Calculated properties

| Compound | Space group | Case | Method | Result | experimental value |
|---|---|---|---|---|---|
| Tl₃AsS₃ | R3m | +2% biaxial strain in the (11-20) plane | DFT (PBEsol) | lattice constant c 7.114 Å; theoretical density 7.071 g/cm³; average nearest-neighbor distance 2.579 Å; minimum distance from As to its nearest neighbors 2.270 Å; first-shell As bond distance (max.) 2.278 Å; perpendicular strain ε⊥ along the (112̄0) normal -1.464 % | unstrained Tl3AsS3 (ellisite, R3m): a = 9.57, c = 6.99 Å (synthetic), density 7.18 g/cm³ (calculated from X-ray cell) |
| famatinite-type Cu₃AsSe₄ | - | +1.5% biaxial strain in the (100) plane | DFT (PBE) | lattice constant c 11.36 Å; theoretical density 5.368 g/cm³; average nearest-neighbor distance 2.431 Å; minimum distance from Se to its nearest neighbors 2.417 Å; first-shell Se bond distance (max.) 2.515 Å; perpendicular strain ε⊥ along the (100) normal -1.873 % | unstrained Cu3AsSe4 (I-42m): density 5.61 g/cm³; unstrained Cu3AsSe4 (tetragonal, sphalerite-like, I-42m): a = 5.57, c = 10.957 Å |